DFT results

an O vacancy with added 2 F near the interface of amorphous Al2O3 on amorphous InGaZn4O7, 1.0 Å into the amorphous InGaZn4O7 from interface 1 by r2SCAN (remark: one site in one model; shallow levels aren't counted) → Fermi-level-independent charge state in the band gap of amorphous InGaZn4O7 0.00 e
an O vacancy near the interface of amorphous HfO2 on amorphous InGaZn4O7, 0.2 Å into the amorphous HfO2 from interface 1, at a site bonded to 2 Hf + 1 Zn by HSE06 (remark: one site in one model; shallow levels aren't counted; the defect moves or rebonds away from this site; a lower structure may be missing) → Fermi-level-independent charge state in the band gap of amorphous InGaZn4O7 2 e